Simulation summary

a-HfO<sub>2</sub> (6.7 OH/nm²), surface Hf atom (bonded to 6 O, and to Cl of the adsorbate; 1.3 Å below the adsorbate-free surface's top heavy atom) beside reacted GeCl4 (split into Cl3Ge (on O) and Cl (on Hf)), adsorbate coverage of 0.84 per nm²
functional: HSE06 ΔSCF on r²SCAN+rVV10 geometries
remark: its lab check passed, but had no case like this; one small patch, and a learned potential made the glass; other products may be lower; less sure for a transition metal in a compound
Hf 4f7/2 CLS relative to the substrate component: 0.95 eV